First-principles data

Task: estimate the rev-vdW-DF2 result for the reaction (CH3)3CNH2* → CH3C(CH2)(CH3)NH2* + H* on Ru(0001) precovered with 1.3 DMPD per nm² (1.59 nm² cell, dmpd: 2,4-dimethylpentadienyl).
Answer: stretched C-H bond length in the TS geometry (bond breaking) 1.53 angstrom, magnitude of the imaginary frequency at the transition state in the rigid-slab approximation 987 cm^-1, net Bader charge of the adsorbate at the transition state -0.11 e and ZPE difference between transition state and initial state -0.16 eV

Q: What does DD-PBE0 on HSE06 geometries give for a Cl dopant on an O site paired with a N dopant on an O site (Cl_O–N_O) in monoclinic ZrO2 in P21/c (charge +1, spin 1/2, on the O site with 3 Zr at a mean 2.09 Å and the O site with 3 Zr at a mean 2.09 Å, about C1 symmetry, nucleus: Zr with 5 O at 2.05 to 2.19 Å, 1 N at 2.23 Å and 1 Cl at 2.45 Å, 2.23 Å from the atom with the most spin) (remark: this charge is never the stable one)?
A: The ⁹¹Zr quadrupole coupling constant CQ is -31.1 MHz and the net spin within the atom's Voronoi cell is -0.010 electrons.

Q: What does PBEsol give for polar orthorhombic (Pca21) HfO2 with Y on 6.25% of the cation sites and compensating vacancies on 1.56% of the O sites ((001) film at -1% biaxial strain, one quasi-random Hf30Y2O63 cell, uniform polarization reversal with the polar and spacer layers swapping roles) (remark: the same calculation in r2SCAN+rVV10 missed its lab check; real films switch at far lower fields)?
A: The Ec (intrinsic, max. path slope, forward) is 13.9 MV/cm and the intrinsic coercive field from the maximum slope of the switching path, backward is 10.4 MV/cm.

Q: What does r2SCAN give for Os migration by the vacancy mechanism in WC in P-6m2 (on W's site, paired with a vacancy of W) (remark: not checked against measurements)?
A: The solute–vacancy binding enthalpy at 0 K (positive when the pair is bound) is 0.37 eV.

Q: What does RPBE on r²SCAN geometries give for an Zn atom occupying an W site in amorphous W36Si14N50 (mean over sites) (remark: not checked against measurements; a learned potential made the glass; the glass settled further at some sites; only 2 sites gave a value; sites were chosen for an easy hop of the host's atom)?
A: The vacancy-mediated migration barrier into an adjacent W vacancy is 0.48 eV.

Q: What does optB86b-vdW give for a bilayer of GaSe-type Ga2SSe (S-Ga-Ga-Se from the bottom) on PtSe2 midway between AbC AbbA and AbC BccB stacking (sites lettered from the bottom, anions in capitals, strained to a common lattice) (remark: not checked against measurements; sensitive to the choice of valence shells)?
A: The energy relative to AbC AbbA stacking is 21.88 meV per unit cell and the interlayer spacing d (between the facing atomic planes) is 3.185 angstrom.

Q: What does DD-r²SCAN give for an Al dopant on a Zr site paired with H at an interstitial site (Al_Zr–H_i) in HfZrO4 in Pc (net spin 0 μB at charge 0 and 1 μB at charge -1) (remark: one charge is never the lowest (negative U); such values missed their lab check)?
A: The E_abs for electron photoemission to the conduction band from q = -1 (vertical) is 1.69 eV.

Q: What does r2SCAN give for the 11 O atoms (those within 4 Å of the defect) at an O vacancy (charge +2; the missing O was bonded to 2 In and 1 Zn; nearest metals Zn at 2.4 Å, Zn at 2.6 Å, In at 2.7 Å, In at 3.0 Å and In at 3.1 Å) in amorphous In-Ga-Zn oxide (In:Ga:Zn = 2:1:3) (remark: not checked against measurements; a learned potential made the glass; without the cell's charged background, about 0.2 eV higher per unit of positive charge)?
A: The site-averaged initial-state O 1s CLBE shift relative to the same sites without the defect is 0.11 eV.

Task: estimate the TASK result for a vacant Ge site near the boundary between Al2O3 and a Ge(001) substrate (3.3 Å into the Ge from interface 1, the upper (001) face of Ge against Al2O3, at a site bonded to 4 Ge) (remark: one site in one model; the defect moves or rebonds away from this site; its rebonding leaves an atom further out short of a bond; not converged with the cell's size; a charge may be bound only by the small cell; the same calculation in HSE06 missed its lab check).
Answer: Fermi energy relative to the Ge VBM at which charge states -1 and -2 are equally stable 0.25 eV

Task: estimate the r²SCAN+rVV10 result for a Si atom (in C8H21N2Si; bonded to H and 2 N, and to 4 Mo of the surface) of reacted SiH2(NHtBu)2 (split into C8H21N2Si (on Mo) and H (on Mo)) on clean Mo(110) surface (coverage 0.65 per nm²) (remark: other products may be lower).
Answer: Si-H bond distance 1.67 angstrom, Si-N bond length (min) 1.80 angstrom, longest Si-N bond distance 1.81 angstrom, smallest r(Si–Mo) to a substrate atom 2.46 angstrom, d_max(Si–Mo_surf) 2.86 angstrom and height z (z = 0 at the top heavy atom of the adsorbate-free surface) 1.9 angstrom

Task: estimate the harmonic transition-state theory on r²SCAN+rVV10//rev-vdW-DF2 result for dissociation of adsorbed Si2Cl6 into 2 adsorbed SiCl3 on the Si-terminated TaSi2(10-12) surface precovered with 6.5 Br per nm² (1.53 nm² cell) (remark: the same calculation in rev-vdW-DF2 missed its lab check on clean surfaces' barriers; the surface itself rearranges; the layer rearranges into a higher form than its reference, and a lower one may exist; may be too fast, as any rise to the separated fragments isn't counted; further bonds break past the saddle).
Answer: log10(kf/s⁻¹) at 200 °C -26.4, log10(kf/s⁻¹) at 300 °C -19.5, log10(kf/s⁻¹) at 400 °C -14.7 and common logarithm of the reaction probability per surface collision from the gas phase at 300 °C, layer blocking not included -32.8

Task: estimate the r²SCAN+rVV10 result for a shorted metal-ferroelectric-metal structure of Pca2_1 HfO2(001) with Ti-terminated TiN(111) as top and bottom electrodes (8 cation planes thick, rock-salt TiN strained to fit the film, abrupt single-domain model, polarization counted from cubic fluorite, with 1/2 F added for each outermost cation at its top interface, polarized toward the top interface, at the interface that the polarization points toward) (remark: not checked against measurements).
Answer: vertical distance between the outermost film cations and the electrode's surface plane 2.68 angstrom, buckling of the interfacial electrode plane 0.19 angstrom, net Bader charge on the half of the electrode adjacent to the interface 5.78 e/nm², average Bader charge of the film's outermost F atoms -0.81 e, average Bader charge of the film's outermost O atoms -1.35 e and maximum F–cation rumpling at the film's termination (positive for F outward) 1.15 angstrom

Q: What does PBEsol give for diffusion of the pair of substitutional Cl and a vacancy on Ni sites along the coincidence interface of NiAl(110) with O-terminated α-quartz SiO2(0001) (matched at 15:8 surface cells, rotated by 30°, SiO2 strained by 2.9% and 0.8%) (remark: the same calculation in r2SCAN missed its lab check; an idealized interface; a lower path may exist)?
A: The migration energy barrier in the [001] direction is 2.84 eV, the lowest-direction migration energy relative to bulk is 0.05 eV and the migration barrier in the easiest direction minus the bulk's, plus the segregation energy is -5.21 eV.

Q: What does r2SCAN give for an O atom (neighbours Ga at 2.04 Å (which has 5 O), Zn at 2.06 Å (4 O), In at 2.11 Å (4 O), In at 2.26 Å (6 O); 2.77 Å from the defect) at an O vacancy (charge +2; the missing O was bonded to 1 In, 1 Ga and 1 Zn; nearest metals In at 2.3 Å, Zn at 2.7 Å, Zn at 2.7 Å, Ga at 3.2 Å and Ga at 3.4 Å) in a-InGaZnO (In:Ga:Zn = 4:2:3) (remark: such values missed their lab check; a learned potential made the glass; includes a lasting rearrangement of the glass)?
A: The oxygen-17 quadrupolar coupling C_Q is -3.47 MHz and the quadrupole asymmetry parameter η is 0.15.

Q: What does r²SCAN on HSE06 geometries give for a Cu dopant on a Zn site paired with an In dopant on a Zn site (Cu_Zn–In_Zn) in wurtzite ZnO in P63mc (charge +1, spin 1/2, about C1 symmetry, nucleus: O with 4 Zn at 1.96 to 1.97 Å, 5.03 Å from the atom with the most spin) (remark: in a test radical the isotropic part was over 25% off the all-electron value)?
A: The ¹⁷O isotropic hyperfine coupling constant is -1.90 MHz and the ¹⁷O anisotropic HFCC A_aniso (A∥ = A_iso + 2A_aniso) is -1.04 MHz.

Task: estimate the HSE06 (relaxed in HSE06) result for interstitial Cl in amorphous Ga-Zn oxide (Ga:Zn = 1:5) (Fermi level at the conduction band minimum, against ½Cl2) (remark: a learned potential made the glass; not checked against measurements).
Answer: σ of the defect formation energy E^f over all sampled sites for q = -1 0.38 eV

Q: What does optB88-vdW//rev-vdW-DF2 give for the surface step I2* → 2 I* over mixed Ni/Si-terminated NiSi(111) carrying 13.0 O per nm² (1.16 nm² cell) (remark: the same calculation in rev-vdW-DF2 missed its lab check on clean surfaces' barriers; the layer has a lower arrangement that the search missed; the surface itself rearranges; counts from the reactant's rearranged layer; the top may be too high, as its layer is in a higher form than the reactant's; may include a further rebuilding of the surface; any barrier to entering the layer is left out; only an estimate, as no saddle converged)?
A: The transition-state level on the energy profile, with the gas-phase reactant as zero is -0.46 eV.

Q: What does r2SCAN give for a Ga atom (bonded to 4 O; 3.73 Å from the defect) at an O vacancy (charge 0; the missing O was bonded to 2 Ga and 1 Zn; nearest metals Ga at 1.4 Å, Ga at 1.6 Å, Zn at 2.4 Å, Ga at 3.1 Å and Ga at 3.3 Å) in a-Ga-Zn-O (cation ratio Ga:Zn = 2:1) (remark: such values missed their lab check; a learned potential made the glass)?
A: The ⁷¹Ga quadrupole coupling C_Q (eQV_zz/h) is 21.8 MHz and the quadrupole asymmetry parameter η is 0.83.

Q: What does PBEsol ΔSCF on r²SCAN+rVV10 geometries give for an O atom (bonded to C, and to Ga of the surface) of intact adsorbed acetylacetone (enol) on bare GaN(10-10) (coverage 1.01 per nm²) (remark: its lab check passed, but had no case like this; at best metastable, as a reacted form is lower)?
A: The EB(O 1s) (adsorbate-free surface E_vac = 0, calibrated to one experimental line) is 536.81 eV.

Task: estimate the DD-PBE0 on HSE06 geometries result for a Cl dopant on an O site paired with a Cl dopant on an O site (Cl_O–Cl_O) in alpha-Al2O3 in R-3c (charge +1, spin 1/2, about C1 symmetry) (remark: this charge is never the stable one).
Answer: total spin population on the Al atoms 0.56 electrons, total spin population on the Cl atoms 0.00 electrons and total spin population on the O atoms 0.43 electrons

Q: What does LAK on r²SCAN geometries give for a Ga atom (bonded to 4 O; 3.39 Å from the defect) at an O vacancy (charge 0; the missing O was bonded to 2 Ga and 1 Zn; nearest metals Ga at 1.4 Å, Zn at 1.9 Å, Ga at 2.0 Å, Ga at 3.3 Å and Ga at 3.4 Å) in a-Ga-Zn-O (cation ratio Ga:Zn = 1:1) (remark: such values missed their lab check; a learned potential made the glass)?
A: The ⁷¹Ga quadrupole coupling C_Q (eQV_zz/h) is -12.1 MHz.

Q: What does r2SCAN give for N_O with added H near the a-Al2O3/a-InGaZnO4 interface (2.7 Å into the amorphous InGaZnO4 from interface 2) (remark: one site in one model; the defect moves or rebonds away from this site; an unsure charge correction; the passivant doesn't stay bonded at the defect; a nearby site is lower; a lower state of another sort isn't counted; includes a wider rearrangement of the stack; not checked against measurements)?
A: The EB, positive when bound, relative to interstitial H 4.7 Å deep in amorphous InGaZnO4, EF = E_VBM of amorphous InGaZnO4 is -0.86 eV.

Q: What does r²SCAN ΔSCF on r²SCAN+rVV10 geometries give for a Si atom (in HISi; bonded to H and I, and to 2 O of the surface) of reacted SiH2I2 (split into H3IO2Si (with H2O2 from the slab, with no bond to the surface), H (on Ge) and I (on Ge)) on (OH + H)/Ge(100)-(2×1) (one pair per dimer, all OH on one side of the row) (coverage 0.78 per nm²) (remark: not checked against measurements; other products may be lower)?
A: The Si 2p3/2 XPS chemical shift vs. Si bonded to 2 H and 2 I in SiH2I2 vapor is -1.19 eV, the initial-state Si 2p3/2 binding-energy shift vs. Si bound to 2 H and 2 I in SiH2I2(g) is -0.42 eV and the Si 2p3/2 binding energy shift due to final-state effects (reference: Si attached to 2 H and 2 I in an isolated SiH2I2 molecule) is -0.77 eV.

Q: What does HSE06 on r²SCAN geometries give for an O atom (bonded to 2 Ga and 1 Zn; 2.83 Å from the defect) at an O vacancy (charge 0; the missing O was bonded to 2 Ga and 1 Zn; nearest metals Ga at 1.5 Å, Ga at 1.6 Å, Zn at 2.2 Å, Zn at 3.6 Å and Zn at 3.6 Å) in a-InGaZnO (In:Ga:Zn = 1:4:1) (remark: such values missed their lab check; a learned potential made the glass)?
A: The oxygen-17 quadrupolar coupling C_Q is 4.90 MHz.